Simulation summary

compound; symmetry; theory; remark; net magnetization [Bohr magnetons per atom]
TeCl; C2/m; r2SCAN+D4; -; 0.00
Cs2LiFe(CN)6; Fm-3m; DFT (r2SCAN); -; 0.06
LaPaAl2 intermetallic; Amm2; DFT (r2SCAN); the magnetic order is undecided; 0.00
cesium calcium cadmium hydride (Cs2CaCdH6); Fm-3m; PBE0; -; 0.00
thallium zinc chloride (TlZnCl4); P-3; DFT (r2SCAN); -; 0.00
RbBa2Br5; I4/mcm; r2SCAN+rVV10; -; 0.00
Sr3GeO; Pnma; DFT-PBE; -; 0.00
Fe4GaN5; I-4; DFT (r2SCAN); -; 0.00